Simulation summary

complex of Hf_Mo and a nearby H adatom in unsupported monolayer 2H-MoTe2 | r²SCAN+rVV10 (remark: the same atoms are lower as another defect; not checked against measurements) | pair binding energy (neutral defects, energy released on pairing): 1.11 eV
Mo-site Nb next to a S-site C in an unsupported 2H-MoS2 monolayer | DFT-HSE06 (remark: not checked against measurements) | pair binding energy (neutral defects, energy released on pairing): 0.08 eV